DFT results

1. surface reaction Ti(CH3)Cl(ads) → Ti(CH3)(ads) + Cl(ads) on C49-TiSi2(021) with Si termination (lattice parameters a < c < b): harmonic transition-state theory on r2SCAN+rVV10//rev-vdW-DF2 (remark: the same calculation in rev-vdW-DF2 missed its lab check on barriers) log₁₀ of the forward rate constant kf (s⁻¹) at 200 °C 5.0, log₁₀ of the forward rate constant kf (s⁻¹) at 300 °C 6.4, log₁₀ of the forward rate constant kf (s⁻¹) at 400 °C 7.4, log10 of the reverse rate constant in s⁻¹ at 300 °C, per site at unit coverages 9.2
2. AlCl* and N(CH3)2* formation from Al(N(CH3)2)Cl* on the IrAl(110) surface terminated by aluminum and iridium: harmonic transition-state theory on r2SCAN+rVV10//rev-vdW-DF2 (remark: the same calculation in rev-vdW-DF2 missed its lab check on barriers) log₁₀ of the forward rate constant kf (s⁻¹) at 200 °C 4.6, log₁₀ of the forward rate constant kf (s⁻¹) at 300 °C 6.0, log₁₀ of the forward rate constant kf (s⁻¹) at 400 °C 7.0, log10 of the reverse rate constant in s⁻¹ at 300 °C, per site at unit coverages 9.7